monoclinic ordered Cs0.5Rb0.5PF4 in C2, in the CsRbAs2F8 lattice / r²SCAN / lowest optical phonon at the zone centre (negative if imaginary) 34.79 cm⁻¹ / mean electronic relative permittivity 2.023 / long-wavelength refractive index (mean over directions) 1.422
monoclinic ordered Sn0.5Ge1.5C in Cm / mBEEF (remark: doubtful: it includes the strain energy of another functional's geometry) / formation energy 0.60 eV/atom
rhombohedral Ag5Sn in R32 / AM05 / density of states within about 0.4 eV of the Fermi level 0.268 states/eV per atom
FePt2Ni in P4/mmm, -2.25% uniaxial strain along [001], other dimensions held / DFT-LDA / density of states within about 0.2 eV of the Fermi level 1.027 states/eV per atom / mean Fermi velocity 2.898 10⁵ m/s / spin polarisation near the Fermi level -53.85 % / largest spin moment on one atom 3.028 μB